[PET-OMat-S (machine-learned potential)] monoclinic HfZr2STe5 (space group Cm, #8), two-dimensional (2D) nanosheet, 1L nanosheet (remark: doubtful: it includes the strain energy of another functional's geometry): formation energy from the elements = -1.0 eV per atom
[PBEsol] orthorhombic BaNb2O6 (barium metaniobate) (space group Pbam, #55): formation energy from the elements = -2.9 eV per atom
[r2SCAN] Cs4Mg2Pb2As3P (space group Fmm2): formation energy from the elements = -0.5 eV per atom
[r2SCAN] MgGe2O5 (space group Pbam): formation energy from the elements = -2.1 eV per atom